Calculated properties

Task: estimate the rVV10 result for TlSrFCl2 in P21/m.
Answer: average electron effective mass 0.68 m_0

Q: What does GGA-PBEsol give for orthorhombic In₂Al₃As₃P₂ in Imm2?
A: The average electron effective mass is 0.12 m_0.

Task: estimate the LDA result for tetragonal NaHgSbS₄ in I-4.
Answer: average electron effective mass 0.34 m_0

Q: What does GGA-PBEsol give for SrCaAuSb in F-43m?
A: The average electron effective mass is 0.13 m_0.